crystal & system & theory & remark & E$_{ads}$ for reactive adsorption from the gas phase (negative if exothermic) [eV] \\
\hline
substrate-free MoS$_{2}$ monolayer with sulfur vacancies on 1/16 of its top-face S sites and adsorbed H$_{2}$ & coverage 0.72 per nm², reacted: split into 2 × H (on Mo), 1 H-H bond opened & HSE06-D3//r2SCAN+rVV10 & not checked against measurements; other products may be lower & -0.54 \\
MoCl5 adsorbed on dried amorphous SiO2, with strained, exposed Si and 1.4 free OH per nm² & coverage 0.69 per nm², reacted: split into MoCl4 (on O) and Cl (on Si), 1 Mo-Cl bond opened & RPBE-D3//r2SCAN+rVV10 & the same calculation in r2SCAN+rVV10 missed its lab check; one small patch, and a learned potential made the glass; the surface is metastable, as it has a lower form; other products may be lower & -2.88 \\